DFT results

compound	symmetry	theory	result
BaCuAsSe3	P21/m	r²SCAN+rVV10	electron effective mass along b 0.13 m_e; effective mass of electrons at an angle of 8° to the crystallographic a axis 0.51 m_e; electron mass 8° off the ab-plane normal 5.5 m_e
NdMnO4	I41/amd	r²SCAN+U	ab-plane effective electron mass 10 m_e; me* along c 4.4 m_e
Ca3IrO6	P21/c	r2SCAN meta-GGA	electron mass 15° off the ab-plane normal 0.87 m_e; electron effective mass along b 1.5 m_e; effective mass of electrons at an angle of 15° to the crystallographic a axis 1.8 m_e
K2TaNbO6	P4mm	r2SCAN meta-GGA	ab-plane effective electron mass 0.31 m_e; me* along c 11 m_e
K3Mg(CO3)(PO4)	Pmmn	r2SCAN meta-GGA	electron effective mass along b 0.50 m_e; me* along a 0.62 m_e; me* along c 0.72 m_e
YBiMg2O6	R3	r2SCAN meta-GGA	ab-plane effective electron mass 0.56 m_e; me* along c 0.72 m_e
Ba3AlF9	Pnma	r2SCAN meta-GGA	electron effective mass along b 0.48 m_e; me* along c 0.49 m_e; me* along a 0.54 m_e
Ca4As2S	I-42d	r2SCAN meta-GGA	ab-plane effective electron mass 3.2 m_e; me* along c 0.73 m_e
Sr2InUO6	P21/c	r²SCAN+U	electron effective mass along b 1.4 m_e; me* along a 1.9 m_e; out-of-plane (⊥ ab) electron effective mass m* 25 m_e
TmScO2Se	P21/m	r2SCAN meta-GGA	effective electron mass at 8° to the c direction 0.60 m_e; electron eff. mass (8° off the (100) normal) 1.0 m_e; electron effective mass along b 1.1 m_e
K2Al(CO3)(PO4)	P21/m	r2SCAN meta-GGA	electron effective mass perpendicular to the bc plane 0.55 m_e; me* along c 0.59 m_e; electron effective mass along b 0.62 m_e
K2Ag2GeSe4	Fddd	r²SCAN+rVV10	me* along c 0.19 m_e; electron effective mass along b 0.23 m_e; me* along a 0.32 m_e
FrLuHgS3	Cmcm	r²SCAN+rVV10	me* along c 0.26 m_e; me* along a 0.34 m_e; electron effective mass along b 0.49 m_e
CsCaCuF6	Imma	r2SCAN meta-GGA	me* along a 1.0 m_e
BeAlH5	C2/c	r2SCAN meta-GGA	electron effective mass me* at 9° to [10−1] 0.36 m_e; electron effective mass along b 0.42 m_e; electron effective mass me* at 7° to [101] 1.5 m_e
CeCuOSe	P4/nmm	r2SCAN meta-GGA	ab-plane effective electron mass 0.81 m_e; me* along c 37 m_e